Calculated properties

| Crystal | Method | Remark | Incompressibility [GPa] | lab value |
|---|---|---|---|---|
| antifluorite K2ReCl6 | r²SCAN | not the ground state | 18 | bulk modulus 16.1 GPa |